Computed values

At the DFT-PBEsol level, Cl-site Br (BrCl) in CsCl in Pm-3m (1 in every 16 substituted) (remark: doubtful: it includes the strain energy of another functional's geometry) shows a substitutional energy of 0.24 eV. At the PBEsol+D3(BJ) level, Sb-site Te (TeSb) (next to 2 Al and 2 Ga) in AlGa3P2Sb2 in Cm (1 in every 8 substituted) (remark: doubtful: it includes the strain energy of another functional's geometry) shows a substitutional energy of -0.08 eV.